Simulation summary

PdSbAs (Pmn21), +0.8% biaxial strain in the (001) plane by r2SCAN meta-GGA -> D(E) averaged from about 0.2 eV below to about 0.2 eV above EF 0.365 states/eV per atom, strain energy 1.639 meV/atom, average of the two in-plane principal stresses (tension taken as positive) 1.553 GPa